Computed values

HSE gives S1 Sc4 Se3 Te2 (space group C2) (biaxial ε$_{∥}$ = +2%, (010) plane) a theoretical VBM–CBM gap of 1.64 eV.